Simulation summary

At the DFT (PBEsol) level, monoclinic TiO ((001)-plane biaxial strain: +2%) shows a density of states within about 0.2 eV of the Fermi level of 0.422 states/eV per atom, an energy relative to the unstrained cell of 10.47 meV/atom and a mean in-plane stress, positive in tension of 7.726 GPa.